Computed values

1. (001)-oriented Sr6PbFe4O10Cl6 surface (P-4m2, #115): r2SCAN+U surface energy 0.05 J m⁻²